Simulation summary

Within r²SCAN+rVV10, WTiSe₂Te₂ (space group P6̄m2, hexagonal) is found to have a formation energy of -0.57 eV/atom.
ThLi₂K₂S₄ (space group C2/m, monoclinic) was studied in SevenNet-l3i5 (machine-learned potential), where its formation energy equals -1.59 eV/atom.
Within r2SCAN, Sc₅BN₆ (space group P2/m, monoclinic) is found to have a formation energy of -1.48 eV/atom.
Ru₂PbO₆ (space group P3̄1m, trigonal) was studied in HSE06, where its formation energy equals -0.80 eV/atom.